Calculated properties

| Formula | Symmetry | System | Theory | Density of states within about 0.4 eV of the Fermi energy [states/eV per atom] |
|---|---|---|---|---|
| Ta3Pd intermetallic | No. 223 | Au_Pd defect, sublattice concentration 1/8 | HSE06 | 0.814 |